Calculated properties

According to HSE06@PBE, GaAl2P2N in I-4m2 has a calculated smallest direct gap of 1.205 eV.

At the DFT-PBEsol level, rock-salt CaO in #225 (in the CdO lattice) shows a calculated smallest direct gap of 3.884 eV. In experiments on unstrained CaO (NaCl structure, Fm-3m), the smallest direct gap is 6.88 eV (2 K, at X).

At the RPBE level, Hf2TiTaN4 in #119 shows a density of states within about 0.2 eV of the Fermi level of 0.424 states/eV per atom.

At the DFT-PBEsol level, delta-AuSn ((11-20) plane strained biaxially by +0.8%) shows a lattice constant a of 4.351 Å, a lattice constant c of 5.579 Å, a density of 11.57 g/cm³, a mean distance to the nearest neighbour of 2.825 Å, a shortest distance from Au to its first shell of neighbours of 2.789 Å and a longest distance from Au to its first shell of neighbours of 2.867 Å. As measured, unstrained AuSn (NiAs type (B8), P63/mmc) has a = 4.35, c = 5.55 Å. As measured, unstrained AuSn (δ, P63/mmc) has a density of 11700 kg/m³.

According to RPBE, W3Ta in #131 (in the W3Mo lattice) has a density of states within about 0.2 eV of the Fermi level of 0.604 states/eV per atom.

According to PET-OMAD-S (machine-learned potential), SrAg2Si2 in #139 has a bulk modulus of 78 GPa.

According to DFT-PBEsol, TiIr3 in #139 has an elastic constant C13 of 229.1 GPa, an elastic constant C33 of 508.4 GPa, an elastic constant C44 of 228.6 GPa, a Drude plasma energy (mean over directions) of 5.124 eV, a Drude plasma energy (in the basal plane) of 5.109 eV and a Drude plasma energy (along c) of 5.152 eV.

At the GLLB-SC level, 3C-SiC in #216 shows a mean electron mass of 0.30 electron masses. Experiment gives SiC (F-43m) an electron mass of 0.31 m_e (zincblende).

At the DFT-PBEsol level, fcc Au (P = 3 GPa) shows a bulk modulus of 192 GPa. When Au (fcc, Fm-3m) at ambient pressure is measured, the bulk modulus is 173 GPa (293 K, adiabatic, from elastic moduli).

At the r²SCAN+rVV10 level, NaAlSi in P4/nmm shows a density of states within about 0.2 eV of the Fermi level of 0.103 states/eV per atom.

According to DFT-PBE, Sc4SN3 in #221 has a density of states within about 0.4 eV of the Fermi level of 0.156 states/eV per atom, a shear modulus (Hill average) of 122.8 GPa, a Young's modulus (Hill average) of 294.3 GPa, a highest zone-centre vibration of the computed cell of 550.0 cm⁻¹, an energy of mixing from ScS and ScN in the Fm-3m structure of 235.3 meV/atom and a Poisson's ratio (Hill average) of 0.199.

According to DFT-PBE, Cu in #225 (+1% uniaxial strain parallel to [111]) has a resistivity times mean free path, ρλ (in the basal plane) of 6.760 10⁻¹⁶ Ω m², a resistivity times mean free path, ρλ (along c) of 6.798 10⁻¹⁶ Ω m², an energy relative to the unstrained cell of 0.673 meV/atom and a uniaxial stress, positive in tension of 1.889 GPa.